Relaxed structures from a DFT study of interstitial O near the interface of Hf0.5Zr0.5O2/SiO2 on Si(001)

They can include metastable forms and reference structures, such as a clean host or a free molecule. Learned potentials proposed many of the starting structures, and made any amorphous part.

A periodic cell (H4Hf17O131Si122Zr16), relaxed in r2SCAN:
290
Lattice="10.8885 0 0 0 10.8885 0 1.0861 -0.355 38.0228" pbc="T T T"
O 2.859 2.693 0.142
O 8.325 8.087 0.209
Si 4.032 3.824 0.292
Si 9.466 9.246 0.276
Si 1.601 1.689 0.412
Si 1.989 6.993 0.434
Si 4.095 9.324 0.42
Si 7.226 6.93 0.514
Si 7.524 1.774 0.563
Si 9.199 3.551 0.604
Si 2.837 0.011 1.613
Si 0.242 8.127 1.571
Si 8.489 -0.003 1.723
Si 5.685 2.754 1.65
Si 5.644 8.156 1.745
Si 3.041 5.419 1.755
Si 8.333 5.352 1.815
Si 0.115 2.729 1.851
Si 4.282 1.347 2.975
Si 9.794 6.769 3.022
Si 1.54 9.508 3.017
Si 1.566 4.118 3.088
Si 4.356 6.776 3.146
Si 7.039 9.545 3.051
Si 9.793 1.271 3.201
Si 6.937 4.074 3.166
Si 5.639 0.003 4.391
Si 2.941 2.706 4.387
Si 8.41 8.145 4.383
Si 2.925 8.166 4.401
Si 8.36 2.683 4.452
Si 5.662 5.442 4.548
Si 0.228 5.463 4.457
Si 0.267 10.818 4.507
Si 6.991 1.341 5.794
Si 1.617 1.351 5.806
Si 4.262 4.058 5.812
Si 9.742 4.071 5.791
Si 1.58 6.823 5.799
Si 7.068 6.816 5.822
Si 4.296 9.524 5.778
Si 9.743 9.479 5.809
Si 8.373 -0.02 7.13
Si 0.227 2.713 7.149
Si 2.964 0 7.177
Si 5.649 2.712 7.152
Si 8.406 5.434 7.181
Si 2.924 5.452 7.151
Si 0.216 8.142 7.178
Si 5.674 8.175 7.155
Si 9.728 1.347 8.493
Si 4.325 1.368 8.542
Si 1.573 4.102 8.513
Si 7.01 4.069 8.514
Si 4.305 6.795 8.509
Si 1.58 9.514 8.516
Si 7.038 9.534 8.525
Si 9.755 6.795 8.557
Si 11.07 -0.031 9.849
Si 5.706 0.018 9.889
Si 8.362 2.697 9.87
Si 2.967 2.774 9.861
Si 5.662 5.436 9.88
Si 11.111 5.434 9.908
Si 2.962 8.169 9.874
Si 8.381 8.168 9.901
Si 1.572 1.371 11.099
Si 9.695 4.075 11.22
Si 1.597 6.816 11.24
Si 6.999 6.808 11.246
Si 4.361 9.532 11.216
Si 7.04 1.354 11.309
Si 4.331 4.1 11.296
Si 9.72 9.531 11.291
Si 2.976 0.078 12.432
Si 11.074 2.651 12.461
Si 2.981 5.516 12.629
Si 8.35 5.454 12.601
Si 5.69 8.185 12.648
Si 11.127 8.172 12.605
Si 8.346 -0.038 12.72
Si 5.694 2.728 12.683
Si 1.546 4.041 13.734
Si 1.676 9.608 13.789
Si 4.295 1.311 13.954
Si 9.796 1.326 13.963
Si 9.745 6.814 13.951
Si 7.022 4.123 14.065
Si 4.262 6.934 14.069
Si 7.013 9.483 14.173
Si 2.646 2.523 15.092
Si 10.956 5.188 15.093
Si 0.571 0.194 15.206
Si 8.743 2.975 15.226
Si 5.858 5.786 15.33
Si 3.292 8.787 15.267
Si 5.113 10.406 15.268
Si 8.256 7.854 15.476
O 1.585 1.402 15.635
O 9.865 4.09 15.707
O 7.08 6.769 15.795
H 0.868 5.822 16.165
O 3.085 3.331 16.432
O 8.201 2.208 16.565
O 11.225 10.28 16.62
H 5.396 -0.045 16.666
O 5.082 5.464 16.727
O 2.519 8.691 16.744
O 8.937 8.137 16.952
Si 1.311 9.4 17.597
O 6.506 3.652 17.863
Si 7.865 2.789 18.04
Si 2.61 3.402 17.978
O 10.049 5.955 17.977
O 1.084 4.002 18.077
Si 5.313 4.712 18.13
Si 9.802 7.544 18.203
O 11.243 8.278 18.265
O 9.239 3.527 18.536
O 2.698 1.929 18.614
Si 10.525 4.543 18.642
O 3.84 4.244 18.653
O 1.983 10.296 18.767
O 7.398 1.625 19.031
O 5.934 5.651 19.293
Si 2.088 0.807 19.593
O 9.001 7.78 19.623
O 0.582 1.335 19.93
O 6.645 10.172 19.991
O 10.769 4.826 20.208
Si 7.521 0.637 20.29
O 9.122 0.346 20.413
Si 6.372 5.299 20.813
O 2.939 0.655 20.952
Si 10.374 1.106 21.068
O 7.83 4.671 21.09
Si 9.207 8.08 21.211
Hf 5.995 8.908 21.33
O 5.288 4.252 21.453
O 6.348 6.779 21.498
O 10.39 9.051 21.517
O 7.098 1.268 21.702
O 3.259 5.841 21.672
Zr 9.744 4.558 21.815
O 10.011 2.494 21.903
O 4.145 8.327 21.937
O 7.868 8.673 22.034
O 9.357 6.694 22.097
O 1.555 7.784 22.138
O 2.865 3.225 22.216
Si 3.899 4.454 22.224
O 10.991 0.362 22.372
Si 3.012 7.26 22.388
O 5.37 10.379 22.599
Hf 3.194 1.149 22.868
Zr 0.675 9.309 23.116
O 11.313 4.859 23.169
Zr 7.583 6.719 23.339
O 2.565 10.059 23.362
Hf 6.547 0.939 23.589
O 4.934 2.073 23.612
O 1.584 1.891 23.774
O 6.45 5.114 23.816
O 3.832 4.715 23.872
O 8.854 4.924 23.941
Hf 10.424 1.639 23.973
O 8.387 2.05 24.04
O 3.314 7.275 24.068
O 5.864 7.687 24.083
Zr 4.425 9.268 24.141
Hf 1.877 3.89 24.215
O 11.448 7.871 24.653
O 10.582 -0.175 24.764
Zr 10.419 6.055 24.777
O 8.717 7.488 24.833
O 6.243 10.19 24.901
Zr 7.496 3.686 25.007
Hf 5.017 6.013 25.021
O 3.738 0.478 25.131
O 10.993 3.178 25.301
O 1.395 5.539 25.504
O 6.562 1.711 25.64
O 5.589 4.122 25.899
O 2.719 3.094 25.96
Hf 2.11 7.396 25.999
Zr 4.59 2.293 26.057
O 3.674 8.823 26.053
O 6.701 6.287 26.348
O 3.744 6.129 26.588
O 8.618 9.75 26.566
O 9.802 6.049 26.677
Hf 8.288 7.591 26.834
Hf 10.481 10.532 26.8
Zr 6.79 10.629 26.79
O 1.416 0.884 26.853
O 7.998 3.752 26.926
O 1.177 9.18 26.859
Zr 2.953 10.526 26.895
O 9.916 1.559 27.065
Hf 0.935 2.819 27.19
O 4.782 0.649 27.462
O 6.524 8.755 27.616
Zr 6.455 4.856 27.869
O 5.022 3.214 28.12
O 1.787 6.993 28.054
O 9.862 7.941 28.19
O 7.351 1.044 28.285
O 10.384 3.966 28.278
Hf 8.865 2.536 28.436
O 2.293 3.891 28.396
Zr 3.221 5.71 28.611
O 7.972 6.13 28.584
Hf 9.906 5.889 28.855
O 5.215 6.242 28.885
O 2.512 9.979 28.874
O 10.526 10.41 28.92
Zr 11.611 8.588 29.042
Zr 5.666 1.72 29.303
O 0.946 1.928 29.408
Hf 5.776 8.218 29.407
O 7.245 3.442 29.462
O 5.347 10.299 29.845
O 3.726 1.474 29.943
O 3.682 8.202 30.11
O 11.086 6.943 30.21
O 9.27 1.937 30.342
Hf 2.392 2.995 30.258
O 2.968 5.107 30.502
O 7.359 8.141 30.475
Hf 3.479 10.35 30.508
Zr 10.875 0.546 30.646
O 9.514 4.707 30.82
O 11.753 9.389 30.977
O 4.663 7.933 31.187
O 5.807 2.518 31.32
Zr 7.887 3.272 31.475
O 1.99 0.833 31.686
O 1.042 3.694 31.681
Si 10.568 4.505 32.019
Si 7.702 8.396 32.028
O 3.472 3.337 32.191
O 7.037 4.966 32.166
Hf 11.161 7.866 32.226
O 9.18 7.866 32.294
O 9.879 0.151 32.368
O 7.473 9.96 32.356
O 2.406 7.217 32.465
Si 4.823 2.581 32.62
Zr 2.499 5.164 32.591
O 7.774 1.713 32.693
O 11.226 5.807 32.704
O 3.293 9.789 32.683
O 6.535 7.605 32.933
Si 8.393 0.257 32.991
O 4.3 1.092 33.018
Si 2.805 0.425 33.055
O 9.776 3.582 33.135
O 4.745 5.947 33.233
Si 6.394 5.95 33.244
Hf 4.033 7.909 33.27
O 5.443 3.304 33.944
O 11.213 8.68 34.044
O 1.986 0.684 34.395
O 8.236 0.063 34.612
O 2.384 5.182 34.561
O 7.232 5.778 34.626
Si 10.005 3.406 34.791
O 11.52 2.803 35.118
O 3.343 7.592 35.077
O 8.792 2.499 35.319
O 9.246 7.449 35.342
O 3.486 2.51 35.412
O 9.692 4.883 35.366
Si 1.972 1.884 35.508
Si 5.111 2.785 35.468
Si 10.738 8.123 35.473
Si 7.815 1.236 35.641
O 6.203 1.565 35.628
Si 8.528 6.016 35.582
Si 2.365 6.393 35.63
O 11.758 6.939 35.899
O 5.424 3.8 36.709
O 10.798 9.221 36.7
O 1.878 1.215 36.984
O 8.184 0.771 37.135
O 2.797 5.807 37.079
O 7.916 5.933 37.084
H 5.812 9.529 37.216
H 10.77 3.617 37.295
O 4.103 7.82 37.984

A periodic cell (H4Hf17O131Si122Zr16), relaxed in r2SCAN:
290
Lattice="10.8885 0 0 0 10.8885 0 1.0861 -0.355 38.0228" pbc="T T T"
O 2.863 2.697 0.142
O 8.329 8.09 0.209
Si 4.036 3.828 0.291
Si 9.47 9.25 0.276
Si 1.605 1.693 0.412
Si 1.992 6.996 0.434
Si 4.098 9.327 0.419
Si 7.229 6.933 0.514
Si 7.528 1.778 0.563
Si 9.203 3.555 0.604
Si 2.84 0.015 1.612
Si 5.688 2.757 1.65
Si 0.245 8.131 1.571
Si 8.492 0.001 1.722
Si 5.647 8.16 1.745
Si 3.045 5.422 1.755
Si 8.336 5.355 1.815
Si 0.119 2.733 1.851
Si 4.286 1.351 2.975
Si 9.797 6.773 3.021
Si 1.543 9.512 3.016
Si 1.57 4.122 3.088
Si 4.36 6.779 3.146
Si 7.042 9.548 3.051
Si 9.796 1.274 3.201
Si 6.94 4.077 3.166
Si 5.643 0.007 4.391
Si 2.945 2.709 4.387
Si 8.413 8.148 4.383
Si 2.928 8.169 4.401
Si 8.364 2.686 4.452
Si 5.665 5.445 4.548
Si 0.232 5.467 4.457
Si 0.27 10.821 4.507
Si 6.994 1.344 5.794
Si 1.621 1.355 5.806
Si 4.265 4.061 5.812
Si 9.745 4.075 5.791
Si 1.584 6.827 5.798
Si 7.071 6.82 5.822
Si 4.299 9.527 5.778
Si 9.746 9.482 5.808
Si 8.376 -0.017 7.13
Si 0.23 2.716 7.149
Si 2.967 0.004 7.177
Si 5.652 2.716 7.152
Si 8.409 5.438 7.181
Si 2.927 5.456 7.15
Si 0.22 8.146 7.177
Si 5.677 8.179 7.154
Si 4.328 1.372 8.542
Si 9.731 1.351 8.493
Si 1.576 4.106 8.513
Si 7.013 4.072 8.514
Si 4.308 6.798 8.509
Si 1.583 9.518 8.515
Si 7.041 9.537 8.524
Si 9.758 6.798 8.557
Si 11.073 -0.027 9.848
Si 5.709 0.022 9.889
Si 8.365 2.701 9.87
Si 2.971 2.778 9.86
Si 5.665 5.439 9.88
Si 11.114 5.438 9.907
Si 2.966 8.173 9.873
Si 8.384 8.171 9.901
Si 1.575 1.375 11.099
Si 9.698 4.079 11.22
Si 1.601 6.82 11.24
Si 7.002 6.811 11.246
Si 4.364 9.536 11.215
Si 7.044 1.358 11.309
Si 4.334 4.104 11.296
Si 9.723 9.535 11.29
Si 2.979 0.082 12.432
Si 11.078 2.655 12.462
Si 2.984 5.52 12.628
Si 8.352 5.457 12.601
Si 5.693 8.189 12.647
Si 11.13 8.176 12.605
Si 8.349 -0.035 12.72
Si 5.698 2.732 12.683
Si 1.55 4.045 13.734
Si 1.679 9.612 13.789
Si 4.298 1.315 13.953
Si 9.799 1.33 13.963
Si 9.748 6.817 13.951
Si 7.025 4.126 14.066
Si 4.265 6.939 14.068
Si 7.016 9.487 14.173
Si 2.65 2.527 15.091
Si 10.959 5.191 15.093
Si 0.575 0.198 15.206
Si 8.746 2.977 15.227
Si 5.86 5.791 15.33
Si 3.296 8.792 15.267
Si 5.116 10.41 15.268
Si 8.26 7.857 15.475
O 1.589 1.406 15.635
O 9.869 4.093 15.707
O 7.082 6.774 15.794
H 0.871 5.825 16.165
O 3.091 3.335 16.431
O 8.208 2.209 16.568
O 11.229 10.284 16.62
H 5.399 -0.04 16.665
O 5.082 5.472 16.727
O 2.523 8.697 16.745
O 8.941 8.139 16.951
Si 1.314 9.404 17.598
O 6.52 3.669 17.856
Si 7.871 2.796 18.041
Si 2.617 3.405 17.978
O 10.054 5.958 17.977
O 1.092 4.007 18.078
Si 5.319 4.719 18.128
Si 9.806 7.547 18.203
O 11.247 8.281 18.264
O 9.248 3.529 18.538
O 2.703 1.931 18.611
Si 10.533 4.548 18.642
O 3.849 4.244 18.653
O 1.984 10.3 18.769
O 7.393 1.64 19.036
O 5.936 5.659 19.293
Si 2.092 0.812 19.592
O 9.005 7.783 19.623
O 0.588 1.343 19.931
O 6.649 10.18 19.991
O 10.776 4.833 20.208
Si 7.523 0.646 20.29
O 9.125 0.357 20.408
Si 6.376 5.306 20.813
O 2.945 0.661 20.951
Si 10.377 1.114 21.067
O 7.835 4.679 21.089
Si 9.212 8.086 21.21
Hf 5.999 8.916 21.332
O 5.294 4.259 21.453
O 6.354 6.787 21.497
O 10.396 9.058 21.514
O 7.104 1.273 21.705
O 3.265 5.847 21.672
Zr 9.749 4.566 21.815
O 10.016 2.501 21.903
O 4.149 8.333 21.937
O 7.873 8.681 22.033
O 9.363 6.701 22.097
O 1.56 7.789 22.138
O 2.872 3.231 22.216
Si 3.905 4.461 22.224
O 10.991 0.367 22.371
Si 3.017 7.266 22.388
O 5.371 10.388 22.6
Hf 3.2 1.154 22.867
Zr 0.678 9.314 23.114
O 11.319 4.865 23.169
Zr 7.588 6.725 23.338
O 2.568 10.064 23.361
Hf 6.552 0.945 23.591
O 4.94 2.08 23.616
O 1.589 1.896 23.771
O 6.455 5.121 23.816
O 3.837 4.721 23.873
O 8.859 4.93 23.94
Hf 10.428 1.645 23.972
O 8.392 2.056 24.041
O 3.318 7.281 24.068
O 5.868 7.693 24.082
Zr 4.429 9.275 24.142
Hf 1.882 3.895 24.214
O 11.453 7.877 24.653
O 10.587 -0.17 24.764
Zr 10.424 6.061 24.776
O 8.722 7.494 24.833
O 6.25 10.195 24.901
Zr 7.501 3.692 25.007
Hf 5.023 6.02 25.021
O 3.744 0.481 25.129
O 10.999 3.182 25.301
O 1.4 5.544 25.503
O 6.568 1.716 25.642
O 5.594 4.127 25.898
O 2.725 3.098 25.959
Hf 2.114 7.401 25.998
Zr 4.595 2.298 26.055
O 3.679 8.828 26.054
O 6.706 6.293 26.348
O 3.749 6.134 26.588
O 8.624 9.755 26.566
O 9.807 6.055 26.676
Hf 8.293 7.597 26.834
Hf 10.486 10.537 26.799
Zr 6.796 10.634 26.789
O 1.422 0.889 26.852
O 8.003 3.758 26.926
O 1.182 9.184 26.859
Zr 2.958 10.53 26.896
O 9.922 1.564 27.065
Hf 0.941 2.824 27.189
O 4.787 0.654 27.462
O 6.53 8.76 27.617
Zr 6.46 4.861 27.869
O 5.027 3.218 28.119
O 1.792 6.998 28.054
O 9.867 7.946 28.191
O 7.357 1.049 28.286
O 10.389 3.971 28.277
Hf 8.87 2.541 28.436
O 2.299 3.895 28.395
Zr 3.226 5.714 28.611
O 7.977 6.135 28.584
Hf 9.911 5.894 28.854
O 5.22 6.246 28.884
O 2.516 9.985 28.874
O 10.531 10.415 28.919
Zr 11.616 8.592 29.042
Zr 5.671 1.725 29.302
O 0.951 1.932 29.407
Hf 5.78 8.222 29.407
O 7.25 3.447 29.461
O 5.352 10.303 29.844
O 3.731 1.478 29.943
O 3.687 8.207 30.109
O 11.091 6.948 30.21
O 9.275 1.942 30.341
Hf 2.397 2.999 30.257
O 2.973 5.112 30.502
O 7.363 8.145 30.475
Hf 3.485 10.354 30.508
Zr 10.879 0.55 30.645
O 9.519 4.712 30.82
O 11.757 9.393 30.977
O 4.667 7.939 31.186
O 5.811 2.523 31.32
Zr 7.892 3.277 31.475
O 1.995 0.837 31.686
O 1.047 3.699 31.68
Si 10.573 4.509 32.018
Si 7.706 8.4 32.028
O 3.476 3.342 32.192
O 7.041 4.971 32.165
Hf 11.165 7.87 32.226
O 9.184 7.871 32.294
O 9.884 0.156 32.367
O 7.477 9.964 32.355
O 2.41 7.222 32.464
Si 4.828 2.585 32.62
Zr 2.504 5.169 32.59
O 7.779 1.718 32.692
O 11.23 5.812 32.703
O 3.298 9.793 32.684
O 6.538 7.609 32.933
Si 8.398 0.261 32.99
O 4.305 1.097 33.018
Si 2.809 0.429 33.055
O 9.78 3.587 33.134
O 4.749 5.951 33.232
Si 6.397 5.954 33.243
Hf 4.038 7.913 33.27
O 5.448 3.309 33.943
O 11.216 8.685 34.044
O 1.99 0.69 34.394
O 8.24 0.068 34.611
O 2.387 5.186 34.56
O 7.236 5.782 34.626
Si 10.01 3.411 34.791
O 11.524 2.808 35.117
O 3.346 7.595 35.076
O 8.796 2.503 35.318
O 9.249 7.453 35.342
O 3.49 2.514 35.411
O 9.696 4.888 35.365
Si 1.976 1.889 35.508
Si 5.115 2.789 35.468
Si 10.742 8.127 35.472
Si 7.819 1.24 35.64
O 6.207 1.57 35.627
Si 8.531 6.02 35.581
Si 2.368 6.397 35.63
O 11.761 6.944 35.898
O 5.428 3.804 36.709
O 10.801 9.225 36.7
O 1.882 1.22 36.983
O 8.187 0.775 37.134
O 2.8 5.81 37.078
O 7.92 5.937 37.084
H 5.816 9.531 37.214
H 10.774 3.62 37.295
O 4.106 7.823 37.983

A periodic cell (H4Hf17O131Si122Zr16), relaxed in r2SCAN:
290
Lattice="10.8885 0 0 0 10.8885 0 1.0861 -0.355 38.0228" pbc="T T T"
O 2.874 2.701 0.139
O 8.333 8.081 0.198
Si 4.057 3.825 0.283
Si 2.053 7.051 0.296
Si 9.485 9.23 0.256
Si 1.621 1.692 0.415
Si 4.148 9.383 0.414
Si 7.225 6.934 0.515
Si 7.549 1.773 0.562
Si 9.213 3.558 0.599
Si 0.284 8.117 1.511
Si 2.86 0.028 1.62
Si 5.704 2.754 1.642
Si 8.516 -0.007 1.709
Si 3.047 5.459 1.677
Si 5.657 8.173 1.744
Si 0.131 2.739 1.843
Si 8.344 5.357 1.808
Si 4.303 1.36 2.976
Si 1.588 4.149 3.048
Si 9.825 6.776 2.989
Si 1.556 9.502 2.989
Si 7.061 9.555 3.044
Si 4.356 6.782 3.116
Si 9.811 1.274 3.189
Si 6.952 4.076 3.158
Si 5.658 0.009 4.385
Si 2.956 2.731 4.365
Si 8.374 2.683 4.441
Si 0.246 5.471 4.436
Si 8.436 8.15 4.361
Si 2.935 8.168 4.385
Si 5.665 5.448 4.524
Si 0.284 10.815 4.487
Si 7.005 1.346 5.788
Si 1.632 1.36 5.779
Si 4.273 4.068 5.802
Si 9.758 4.076 5.772
Si 1.591 6.828 5.786
Si 7.081 6.821 5.795
Si 4.308 9.527 5.762
Si 9.759 9.484 5.796
Si 8.386 -0.018 7.12
Si 0.238 2.714 7.131
Si 5.659 2.718 7.141
Si 2.933 5.458 7.141
Si 5.687 8.177 7.137
Si 2.975 0.008 7.158
Si 8.415 5.437 7.161
Si 0.227 8.146 7.167
Si 4.333 1.371 8.529
Si 9.739 1.351 8.482
Si 1.581 4.103 8.499
Si 7.02 4.074 8.502
Si 4.317 6.8 8.497
Si 9.762 6.797 8.542
Si 1.59 9.521 8.502
Si 7.047 9.535 8.512
Si 11.078 -0.029 9.839
Si 2.973 2.775 9.849
Si 5.712 0.018 9.877
Si 8.369 2.699 9.859
Si 5.67 5.438 9.87
Si 11.116 5.433 9.894
Si 2.971 8.174 9.862
Si 8.387 8.168 9.889
Si 1.578 1.373 11.091
Si 9.7 4.077 11.211
Si 1.602 6.816 11.227
Si 7.005 6.809 11.237
Si 4.367 9.534 11.208
Si 7.045 1.355 11.298
Si 4.336 4.101 11.286
Si 9.726 9.531 11.28
Si 2.981 0.079 12.425
Si 11.077 2.651 12.455
Si 2.983 5.515 12.619
Si 8.354 5.455 12.595
Si 5.694 8.182 12.642
Si 11.129 8.168 12.595
Si 8.348 -0.041 12.711
Si 5.697 2.727 12.674
Si 1.547 4.042 13.729
Si 1.679 9.604 13.775
Si 4.296 1.313 13.949
Si 9.746 6.813 13.95
Si 9.795 1.325 13.955
Si 7.024 4.122 14.056
Si 4.264 6.93 14.063
Si 7.015 9.481 14.167
Si 2.642 2.52 15.089
Si 10.955 5.184 15.092
Si 0.569 0.185 15.194
Si 8.74 2.97 15.222
Si 5.856 5.779 15.33
Si 3.292 8.784 15.258
Si 5.114 10.404 15.261
Si 8.254 7.851 15.478
O 1.583 1.392 15.621
O 9.863 4.084 15.7
O 7.076 6.766 15.79
H 0.863 5.816 16.167
O 3.065 3.322 16.435
O 8.19 2.204 16.557
O 11.221 10.269 16.606
H 5.397 -0.049 16.659
O 5.081 5.448 16.726
O 2.516 8.685 16.732
O 8.928 8.132 16.956
Si 1.306 9.39 17.587
O 6.487 3.628 17.868
Si 7.852 2.772 18.038
Si 2.586 3.395 17.982
O 10.033 5.949 17.979
O 1.064 4.002 18.079
Si 5.298 4.693 18.131
Si 9.795 7.538 18.208
O 11.24 8.266 18.252
O 9.22 3.519 18.532
O 2.655 1.923 18.619
Si 10.504 4.538 18.649
O 3.822 4.231 18.65
O 1.975 10.286 18.756
O 7.4 1.597 19.023
O 5.911 5.629 19.299
Si 2.06 0.79 19.595
O 9.007 7.778 19.632
O 11.437 1.287 19.947
O 6.603 10.166 20.008
O 10.739 4.814 20.216
Si 7.491 0.624 20.299
O 9.086 0.311 20.448
Si 6.339 5.283 20.824
O 2.921 0.644 20.948
Si 10.343 1.074 21.093
O 7.798 4.656 21.1
Si 9.199 8.065 21.226
Hf 5.962 8.901 21.353
O 5.263 4.235 21.473
O 6.313 6.765 21.505
O 10.385 9.026 21.554
O 7.06 1.282 21.698
O 3.245 5.825 21.709
Zr 9.71 4.524 21.822
O 9.988 2.47 21.909
O 4.114 8.313 21.965
O 7.846 8.656 22.026
O 9.341 6.673 22.106
O 2.846 3.21 22.234
O 1.524 7.738 22.217
Si 3.881 4.438 22.258
O 10.955 0.338 22.405
Si 2.995 7.24 22.434
O 5.341 10.38 22.613
Hf 3.179 1.125 22.865
O 11.279 4.805 23.176
Zr 0.664 9.301 23.162
Zr 7.548 6.705 23.338
O 2.555 10.045 23.368
Hf 6.529 0.945 23.59
O 4.895 2.054 23.639
O 1.577 1.858 23.785
O 6.414 5.114 23.848
O 3.812 4.691 23.909
O 8.825 4.922 23.938
Hf 10.417 1.609 24.015
O 8.383 2.042 24.057
O 3.308 7.252 24.11
O 5.845 7.682 24.099
Hf 1.853 3.86 24.235
Zr 4.41 9.266 24.177
Zr 10.414 6.073 24.73
O 11.439 7.899 24.732
O 10.642 -0.193 24.823
O 8.701 7.514 24.795
O 6.262 10.196 24.895
Zr 7.484 3.694 25.027
Hf 4.982 6.015 25.066
O 3.742 0.414 25.176
O 10.996 3.117 25.34
O 1.375 5.528 25.463
O 6.55 1.732 25.63
O 5.574 4.131 25.922
O 2.701 3.076 25.995
Zr 4.576 2.296 26.069
Hf 2.1 7.347 26.063
O 3.7 8.773 26.085
O 6.672 6.308 26.364
O 8.633 9.783 26.546
O 9.741 6.016 26.602
O 3.73 6.109 26.692
Zr 6.814 -0.227 26.775
Hf 8.295 7.628 26.793
Hf 10.533 10.447 26.86
O 1.484 0.82 26.953
O 7.967 3.768 26.955
O 1.28 9.139 26.972
Zr 3.027 10.474 26.97
O 9.967 1.491 27.139
Hf 0.956 2.767 27.237
O 4.812 0.682 27.464
O 6.557 8.784 27.609
Zr 6.422 4.894 27.879
O 1.578 6.787 28.028
O 5.027 3.229 28.123
O 9.922 7.974 28.056
O 7.39 1.087 28.238
O 10.39 3.959 28.257
Hf 8.889 2.547 28.431
O 2.244 3.883 28.475
O 7.971 6.169 28.566
Hf 9.911 5.909 28.742
Zr 3.172 5.713 28.768
O 5.192 6.352 28.96
O 2.793 9.702 28.987
O 10.629 10.341 28.956
Zr 11.703 8.499 29.123
Zr 5.721 1.736 29.289
O 0.936 1.875 29.411
Hf 5.879 8.253 29.418
O 7.259 3.45 29.483
O 5.518 10.421 29.734
O 3.788 1.426 29.951
O 10.775 7 30.243
O 9.263 1.9 30.342
Hf 2.427 2.873 30.277
O 2.527 7.245 30.273
O 3.32 4.777 30.548
O 7.428 8.116 30.514
Hf 3.695 10.335 30.576
Zr 10.875 0.496 30.658
O 9.535 4.664 30.843
O 4.635 8.505 31.019
O 11.669 9.353 31.043
O 5.802 2.522 31.339
Zr 7.926 3.257 31.463
O 1.093 3.735 31.635
O 1.991 0.808 31.667
O 2.547 7.111 31.739
Si 10.616 4.524 32.019
Si 7.614 8.407 32.081
O 7.101 4.967 32.177
Hf 10.959 7.86 32.201
O 9.809 0.043 32.345
O 3.39 3.146 32.355
O 7.354 9.96 32.404
Zr 2.614 5.038 32.539
O 9.033 7.832 32.494
Si 4.834 2.479 32.639
O 7.785 1.708 32.708
O 11.314 5.841 32.673
O 3.178 9.726 32.727
O 6.405 7.584 32.924
Hf 4.174 7.922 32.894
Si 8.351 0.233 32.998
O 4.336 0.946 32.957
Si 2.774 0.384 33.05
O 9.862 3.582 33.15
O 4.721 5.861 33.059
Si 6.369 5.891 33.231
O 5.462 3.233 33.946
O 11.213 8.616 34.023
O 1.972 0.705 34.383
O 2.366 5.047 34.494
O 8.232 0.031 34.62
O 7.167 5.8 34.641
O 3.161 7.492 34.565
Si 10.022 3.398 34.804
O 11.53 2.803 35.167
O 8.812 2.469 35.303
O 3.514 2.466 35.424
O 9.64 4.866 35.369
Si 2.352 6.36 35.439
O 9.231 7.425 35.357
Si 1.984 1.878 35.519
Si 5.132 2.745 35.482
Si 10.74 8.066 35.455
Si 7.836 1.211 35.648
Si 8.488 6.005 35.589
O 6.223 1.53 35.656
O 11.753 6.857 35.835
O 5.454 3.784 36.697
O 10.835 9.167 36.675
O 2.955 5.936 36.884
O 1.898 1.195 36.989
O 8.225 0.754 37.137
O 7.882 5.934 37.093
H 5.904 9.623 37.249
H 10.78 3.633 37.293
O 4.155 7.91 37.901
